(101) surface of α-cristobalite SiO2 with 4.9 Q³ silanols/nm², band of the O-H stretch of hydrogen-bonded OH bonded to Si (the higher in wavenumber of 2 such; one mode per cell) at the reacting site before the step Sn-O-H* + HfCl4 → Sn-O-HfCl3* + HCl (earlier: SnCl4 binds at O-H and loses Cl as HCl, then H2O replaces the grafted group's Cl with OH, releasing HCl (three times)), 1.6 nm² cell | r2SCAN+rVV10 (remark: not checked against measurements) | IR intensity per cell with the field normal to the surface: 300 km/mol